First-principles data

Task: estimate the HSE03 result for cinnabar-type mercury telluride (uniaxial strain ε = -3.6% along [0001]).
Answer: onset of the high-absorption region (α ≥ 10/μm) 2.106 eV, reflectance (589 nm) 45.12 %, index of refraction at 589 nm 5.048, k at 589 nm 0.457, index of refraction at 193 nm 1.108 and k at 193 nm 1.639
As measured, unstrained HgTe (F-43m) has a refractive index of 3.7.